{"formula": "(Mg, Ti)-codoped w-AlN with Mg on 16.7% and Ti on 16.7% of cation sites", "case": "+3% biaxially strained (0001) film, disorder represented by a single Al32Mg8Ti8N48 SQS, concerted polarization flip through the flat-layered hexagonal structure", "xc": "HSE06 on r2SCAN+rVV10 geometries", "theoretical bandgap (at the transition state) [eV]": 1.53}
{"formula": "polar orthorhombic (Pca21) ZrO2 with Ce on 12.5% of the cation sites", "case": "(001) film at -2% biaxial strain, one quasi-random Zr28Ce4O64 cell, lowest unconstrained path found for polarization reversal in 32 formula units", "xc": "HSE06 on r2SCAN+rVV10 geometries", "theoretical bandgap (at the transition state) [eV]": 4.05}
{"formula": "tetragonal (P42/nmc) Hf0.5Zr0.5O2 with Mg on 6.25% of the cation sites and compensating vacancies on 3.12% of the O sites", "case": "clamped to the polar phase's (111) plane at -2% biaxial strain, in its own lowest orientation, one quasi-random Hf15Zr15Mg2O62 cell", "xc": "HSE06 on r2SCAN+rVV10 geometries", "remark": "not checked against measurements; the tetragonal cell is distorted, and is tetragonal only on average", "theoretical bandgap (counting any defect levels) [eV]": 5.74}
{"formula": "polar orthorhombic (Pca21) HfO2 with Sc on 12.5% of the cation sites and W on 6.25% of the cation sites", "case": "stress-free, one quasi-random Hf26Sc4W2O64 cell", "xc": "HSE06", "remark": "not checked against measurements", "theoretical bandgap (counting any defect levels) [eV]": 3.87}
{"formula": "perovskite SrHfO3:Ge (1 Ge_Hf per 8 f.u.)", "case": "R-3 structure at its equilibrium lattice parameters", "xc": "r2SCAN+rVV10", "remark": "not checked against measurements; functionals give different space groups", "theoretical bandgap [eV]": 4.76}
{"formula": "AlN in the NaCl (B1) structure containing 25% zinc and 8.33% molybdenum on the metal sites", "case": "fully relaxed Al32Zn12Mo4N48 supercell, one special quasi-random structure", "xc": "LDA", "remark": "the same calculation in HSE06 missed its lab check", "theoretical bandgap (counting any defect levels) [eV]": 0.57}
{"formula": "tetragonal (P42/nmc) ZrO2 with Ba on 6.25% of the cation sites and W on 6.25% of the cation sites", "case": "stress-free, one quasi-random Zr28Ba2W2O64 cell", "xc": "HSE06 on r2SCAN+rVV10 geometries", "remark": "not checked against measurements; the tetragonal cell is distorted, and is tetragonal only on average", "theoretical bandgap (counting any defect levels) [eV]": 4.32}
{"formula": "Mg-doped zinc-blende BeO (50% of cations replaced)", "case": "fully relaxed Be24Mg24O48 supercell, one special quasi-random structure", "xc": "r2SCAN+rVV10", "remark": "the same calculation in HSE06 missed its lab check", "theoretical bandgap (counting any defect levels) [eV]": 5.23}
{"formula": "SnS-structured monolayer PbS", "case": "polar input structure, geometry optimized", "xc": "HSE06 on r2SCAN+rVV10 geometries", "remark": "not checked against measurements; it has no polar well", "theoretical bandgap [eV]": 2.37}
{"formula": "P21/c Hf0.5Zr0.5O2 with 6.25% of the cations replaced by Sr and 12.5% by Ta", "case": "fully relaxed Hf13Zr13Ta4Sr2O64 supercell, one special quasi-random structure", "xc": "PBEsol", "remark": "not checked against measurements", "theoretical bandgap (counting any defect levels) [eV]": 3.49}
{"formula": "AlN in the NaCl (B1) structure containing 25% beryllium and 25% germanium on the metal sites", "case": "fully relaxed Al24Be12Ge12N48 supercell, one special quasi-random structure", "xc": "PBEsol", "remark": "the same calculation in HSE06 missed its lab check", "theoretical bandgap (counting any defect levels) [eV]": 1.93}
{"formula": "polar o-HfO2 with 6.25% of the cations replaced by In and 1.56% of the O sites left vacant as compensation", "case": "Hf30In2O63 SQS (one configuration), (111) film strained biaxially by +2%, collective polarization reversal with role reversal of polar and spacer layers", "xc": "HSE06 on r2SCAN+rVV10 geometries", "remark": "another path to the same state is lower", "theoretical bandgap (at the transition state) [eV]": 5.03}
{"formula": "polar orthorhombic ZrO2 (space group Pca2₁)", "case": "(101) orientation, 0% biaxial strain, uniform P reversal, polar ↔ spacer layer exchange", "xc": "HSE06 on r2SCAN+rVV10 geometries", "remark": "another path to the same state is lower", "theoretical bandgap (at the transition state) [eV]": 6.06}
{"formula": "Al0.75Sc0.25N in the flat-layer P6_3/mmc-type hexagonal structure (planarity imposed), with Zn on 8.33% and Ti on 8.33% of cation sites", "case": "fully relaxed Al28Sc12Ti4Zn4N48 supercell, one special quasi-random structure", "xc": "r2SCAN+rVV10", "remark": "the same calculation in HSE06 missed its lab check", "theoretical bandgap (counting any defect levels) [eV]": 1.14}
{"formula": "AlN in the NaCl (B1) structure containing 4.17% zinc and 4.17% germanium on the metal sites", "case": "fully relaxed Al44Zn2Ge2N48 supercell, one special quasi-random structure", "xc": "HSE06 on r2SCAN+rVV10 geometries", "remark": "this method missed its lab check", "theoretical bandgap (counting any defect levels) [eV]": 4.30}
{"formula": "polar orthorhombic (Pca21) ZrO2 with Sn on 6.25% of the cation sites", "case": "(111) film at +2% biaxial strain, one quasi-random Zr30Sn2O64 cell", "xc": "HSE06 on r2SCAN+rVV10 geometries", "remark": "not checked against measurements", "theoretical bandgap (counting any defect levels) [eV]": 5.36}